First-principles data

Q: What does RPBE//r2SCAN+rVV10 give for the reaction O-AlMeCl* + OH → O-AlCl(CH2)* + H2O (hydrogen abstraction by a radical; following O-H* + AlMe2Cl → O-AlMeCl* + CH4; the grafted Al is bonded to one O and one OH of the surface) on α-cristobalite SiO2(101) with 4.9 single silanols per nm² (1.63 nm² cell) (remark: not checked against measurements; no saddle was found)?
A: The effective barrier with desorption included (largest climb from any state to a later one along the reaction path) is 0.07 eV.